First-principles data

GaN (wurtzite), Li content 2.08% and Hf content 4.17% of cation sites, zero pressure, one Ga45Hf2LiN48 SQS | HSE06 hybrid DFT (remark: not checked against measurements) | longitudinal sound speed along c at open circuit 7.69 km/s
AlN (wurtzite), Ca content 4.17% and Hf content 4.17% of cation sites, zero pressure, one Al44Ca2Hf2N48 SQS | DFT-LDA | longitudinal sound speed along c at open circuit 9.68 km/s
In-doped wurtzite AlN with In on 50% of cation sites, zero pressure, one Al24In24N48 SQS | DFT (PBEsol) | longitudinal sound speed along c at open circuit 7.40 km/s
ZnO (wurtzite), Li content 4.17% and Ga content 4.17% of cation sites, zero pressure, one Zn44Li2Ga2O48 SQS | r2SCAN+rVV10 (remark: not checked against measurements) | longitudinal sound speed along c at open circuit 6.43 km/s
wurtzite GaN with In on 8.33% of the cation sites, (0001) film at -1% biaxial strain, one quasi-random Ga44In4N48 cell | DFT-LDA (remark: not checked against measurements) | longitudinal sound speed along c at open circuit 8.00 km/s
wurtzite Al0.67Sc0.33N with Ge on 6.25% of the cation sites and compensating vacancies on 2.08% of the cation sites, stress-free, one quasi-random Al28Sc16Ge3N48 cell | DFT (PBEsol) | longitudinal sound speed along c at open circuit 8.15 km/s
wurtzite GaN with Sc on 8.33% of the cation sites, stress-free, one quasi-random Ga44Sc4N48 cell | r2SCAN meta-GGA (remark: not checked against measurements) | longitudinal sound speed along c at open circuit 7.84 km/s
Zn0.67Mg0.33O (wurtzite), Al content 8.33% of cation sites, compensating cation vacancies 4.17% of cation sites, zero pressure, one Zn26Mg16Al4O48 SQS | DFT-LDA (remark: not checked against measurements) | longitudinal sound speed along c at open circuit 6.52 km/s
Ca-doped wurtzite Zn0.67Mg0.33O with Ca on 4.17% of cation sites, zero pressure, one Zn30Mg16Ca2O48 SQS | r2SCAN meta-GGA (remark: not checked against measurements) | longitudinal sound speed along c at open circuit 6.72 km/s
wurtzite AlN with Zr on 6.25% of the cation sites and compensating vacancies on 2.08% of the cation sites, (0001) film at -3% biaxial strain, one quasi-random Al44Zr3N48 cell | DFT (PBEsol) (remark: not checked against measurements) | longitudinal sound speed along c at open circuit 10.15 km/s
Lu-doped wurtzite Al0.67Sc0.33N with Lu on 2.08% of cation sites, zero pressure, one Al31Sc16LuN48 SQS | HSE06 hybrid DFT | longitudinal sound speed along c at open circuit 8.52 km/s
B-doped wurtzite GaN with B on 4.17% of cation sites, zero pressure, one Ga46B2N48 SQS | r2SCAN meta-GGA (remark: not checked against measurements) | longitudinal sound speed along c at open circuit 8.25 km/s